Computed values

With DFT-LDA, we obtain for Mg4CoCu3 intermetallic [#123] a density of states within about 0.4 eV of the Fermi level of 0.485 states/eV per atom, a spin polarisation near the Fermi level of -15.44 %, a largest spin moment on one atom of 0.660 μB, a magnetocrystalline anisotropy (positive for an easy axis) of -0.001 meV/atom, a magnetocrystalline anisotropy per volume (positive for an easy axis) of -0.007 MJ/m³ and an orbital moment of the most magnetic element of 0.067 μB.
Calculations on Pd6AlIn intermetallic [#225] (1:1 superlattice) with DFT (PBEsol) yield a density of states within about 0.4 eV of the Fermi level of 0.758 states/eV per atom, a shear modulus (Hill average) of 53.56 GPa, a Young's modulus (Hill average) of 146.3 GPa, a Poisson's ratio (Hill average) of 0.366, a longitudinal speed of sound in a polycrystal of 4.838 km/s and a transverse speed of sound in a polycrystal of 2.226 km/s.